DFT results

Compound & Space group & Case & Theory & Remark & Result \\
\hline
Bi$_{2}$CaO$_{4}$(001) surface & C2/m, #12 & 6.1 Å thin film & r2SCAN+rVV10 & - & E$_{surf}$ 0.4 J/m^2 \\
Sr3Pd6Bi2Sb & P-3m1 & neutral Pd vacancy, 36-atom cell, from the pure elements & GAM & doubtful: it includes the strain energy of another functional's geometry & defect formation enthalpy ΔH$_{f}$ 0.8 eV \\
CuAl2AsSe2 & I-4m2 & (100) surface, 7.9 Å film & vdW-DF2 & - & ionization potential (IP) 4.6 eV \\
Al$_{3}$PdHf$_{2}$ & P6$_{3}$/mmc, #194 & - & rMS-RPBEl & - & electronic DOS in a window of about ±0.4 eV centered on the Fermi energy 0.782 states/eV per atom \\